With diffusion Monte Carlo on cohesion (with LDA's fixed nodes, against r2SCAN), we obtain for Mg3SeS2 in P-3m1, No. 164 a diffusion Monte Carlo correction to the cohesive energy of -0.03 eV/atom.